Task: estimate the PET-MAD-S 1.6 (machine-learned potential) result for trigonal InScN2 (P3m1).
Answer: elastic constant C44 53.79 GPa

Task: estimate the MACE-MPA-0 (machine-learned potential) result for rhombohedral Ni2MnFe2 (R-3m).
Answer: elastic constant C44 67.06 GPa